Computed values

Task: estimate the rev-vdW-DF2 result for the reaction HCl* → Cl* + H* on Al/Rh-terminated RhAl(110) precovered with 6.9 Cl per nm² (1.01 nm² cell).
Answer: chlorine-hydrogen distance in the activated complex (bond being broken) 1.50 angstrom, magnitude of the imaginary frequency at the transition state in the rigid-slab approximation 356 1/cm, net QTAIM charge on the adsorbate in the transition state -0.28 e and ZPE correction to Ea,fwd -0.07 eV